First-principles data

crystal; system; theory; instantaneous m_loc along one axis (DMFT, frontier bands) [μ_B]
O3-potassium chromium disulfide; u: 2.2, j: 0.43, bands: r2scan, kelvin: 600; r²SCAN+DMFT on the frontier bands at 600 K with U = 2.2 eV and J = 0.43 eV; 2.98